DFT results

Q: What does HSE06 give for a nearest-neighbor F(O)–In(Zn) pair in wurtzite OZn (remark: shallow levels aren't counted)?
A: The highest stable charge is 2 e and the lowest stable charge is 0 e.

Q: What does HSE06 give for a nearest-neighbor Y(Al)–V(O) pair in α-Al₂O₃ (remark: a lower state of Y_Al–v_O(+3) may be missing; shallow levels aren't counted)?
A: The highest stable charge is 3 e.

Q: What does HSE06 give for interstitial H in 2H-MoS2 (P63/mmc) (remark: shallow levels aren't counted)?
A: The highest stable charge is 1 e and the lowest stable charge is -1 e.

Q: What does HSE06 give for the Oᵢ defect in α-quartz O₂Si (P3₂21, #154) (remark: shallow levels aren't counted)?
A: The highest stable charge is 1 e and the lowest stable charge is -2 e.

Task: estimate the HSE06 result for a nearest-neighbor Al(Zr)–Ga(Hf) pair in HfO₄Zr (Pc, #7) (ordered arrangement of the alloy atoms) (remark: the host may rearrange around Al_Zr–Ga_Hf(+1); shallow levels aren't counted).
Answer: highest stable charge 1 e

Task: estimate the HSE06 result for a nearest-neighbor Mg(Zr)–Mg(Zr) pair in monoclinic O₂Zr (P2₁/c, #14) (remark: the host may rearrange around Mg_Zr–Mg_Zr(0); shallow levels aren't counted).
Answer: highest stable charge 0 e

Task: estimate the HSE06 result for Sc on Ga's site next to Zn on Ga's site in wurtzite GaN (P63mc) (remark: shallow levels aren't counted).
Answer: highest stable charge 0 e and lowest stable charge -1 e

Q: What does HSE06 give for the V(O) defect in baddeleyite-type HfO₂ (remark: shallow levels aren't counted)?
A: The highest stable charge is 2 e and the lowest stable charge is -2 e.

Q: What does HSE06 give for a nearest-neighbor P(Te)–V(Te) pair in zinc-blende CdTe (F4̄3m, #216) (remark: shallow levels aren't counted)?
A: The highest stable charge is 1 e.

Q: What does HSE06 give for a nearest-neighbor S(P)–V(P) pair in 3C-GaP (remark: S_P–v_P can rearrange into a lower defect; shallow levels aren't counted)?
A: The highest stable charge is 2 e.

Task: estimate the HSE06 result for a nearest-neighbor Ge(Si)–Si(C) pair in 4H-CSi (P6₃mc, #186) (remark: Ge_Si–Si_C(+1) can rearrange into a lower defect; shallow levels aren't counted).
Answer: highest stable charge 1 e

Q: What does HSE06 give for a nearest-neighbor Al(Zn)–Al(Zn) pair in zinc-blende TeZn (remark: shallow levels aren't counted)?
A: The highest stable charge is 2 e and the lowest stable charge is 0 e.

Q: What does HSE06 give for a nearest-neighbor Hᵢ–Hᵢ pair in w-AlN (remark: shallow levels aren't counted)?
A: The highest stable charge is 2 e and the lowest stable charge is -2 e.

Q: What does HSE06 give for a nearest-neighbor C(P)–V(P) pair in ZB InP (remark: shallow levels aren't counted)?
A: The highest stable charge is 2 e and the lowest stable charge is 0 e.

Task: estimate the HSE06 result for a vacancy of Ge next to a vacancy of O in rutile GeO2 (P42/mnm) (remark: v_Ge–v_O(+2) can rearrange into a lower defect; the host may rearrange around v_Ge–v_O(+2); a lower state of v_Ge–v_O(+2) may be missing; v_Ge–v_O can rearrange into a lower defect; shallow levels aren't counted).
Answer: highest stable charge 2 e

Q: What does HSE06 give for a nearest-neighbor Zr(In)–Fᵢ pair in bixbyite In₂O₃ (Ia3̄, #206) (remark: shallow levels aren't counted)?
A: The highest stable charge is 1 e and the lowest stable charge is 0 e.